DFT results

Calculations on the step in which adsorbed CH$_3$C(CH$_3$)N and adsorbed O react to give adsorbed CH$_3$C(CH$_2$)N and adsorbed OH on Mo(321) with rev-vdW-DF2 yield a stretched C-H bond length in the TS geometry (bond breaking) of 1.40 Å, a d$_{TS}$(H-O), forming bond of 1.22 Å, an imaginary frequency of the transition state (magnitude, rigid slab) of 1350 cm^-1, a net Bader charge on the adsorbate in the activated complex of -2.02 e and a ZPE(TS) − ZPE(reactant state) of -0.16 eV.